DFT results

* Sc2RuAgC (P4/mmm), nitrogen incorporated on the carbon sublattice, 1 in 6: r2SCAN+rVV10 density of electronic states g(E) within roughly 0.4 eV on either side of the Fermi level 0.466 states/eV per atom
* Al3N2As (P3m1), neutral nitrogen-site vacancy (site 1 of 4), 48-atom cell: r2SCAN+SOC density of electronic states g(E) within roughly 0.4 eV on either side of the Fermi level 0.126 states/eV per atom
* La5Si2Te (Fmmm): HSE06 density of electronic states g(E) within roughly 0.4 eV on either side of the Fermi level 0.991 states/eV per atom
* V3S4 (P63/m): HSE03 density of electronic states g(E) within roughly 0.4 eV on either side of the Fermi level 0.310 states/eV per atom